surface reaction Ta(HCl)NCl₃* → TaNCl₃* + HCl* on the N termination of ε-phase TaN(10-11) | harmonic transition-state theory on RPBE//rev-vdW-DF2 (remark: a reactant or product has no intact minimum) | log10 of the forward rate constant in s⁻¹ (200 °C): 13.0 | log10 of the forward rate constant in s⁻¹ (300 °C): 13.1 | log10 of the forward rate constant in s⁻¹ (400 °C): 13.1
clean monoclinic ZrO₂(-111) slab, surface Zr atom (bonded to 6 O, and to N of the adsorbate; 0.9 Å below the adsorbate-free surface's top heavy atom; one of 2 alike) beside intact adsorbed Sn(NMe2)4, coverage 0.75 per nm² | r2SCAN on r2SCAN+rVV10 geometries | Bader charge of Zr (ground state): 2.63 e | range of the initial-state Zr 3d5/2 shifts over the like atoms (highest less lowest): 0.20 eV